Simulation summary

Ge2Bi2Te5 in R3m, Al substituting for Ge (site 2 of 2), 1 in 8 | HSE06 | calculated E$_{gap}$ (HOMO-LUMO): 0.039 eV | total magnetization of the cell: 1 Bohr magnetons | largest on-site spin moment: 0.149 Bohr magnetons
ordered MoS$_{1.75}$Te$_{0.25}$ in P3m1, #156, $\mathrm{V_{S}}^{0}$ defect (site 6 of 7), supercell size: 36 atoms | TASK | calculated E$_{gap}$ (HOMO-LUMO): 0.016 eV
cubic perovskite barium metastannate, $\mathrm{Cr_{Sn}}$ defect, 1-in-8 replacement | B3PW91 | calculated E$_{gap}$ (HOMO-LUMO): 2.493 eV | total magnetization of the cell: 2 Bohr magnetons | largest on-site spin moment: 2.036 Bohr magnetons
AgInSe$_{2}$ (AISe) in R$\bar{3}$m, #166, $\mathrm{Ru_{Ag}}$ defect, 1-in-13 replacement | HSE06 | calculated E$_{gap}$ (HOMO-LUMO): 0.000 eV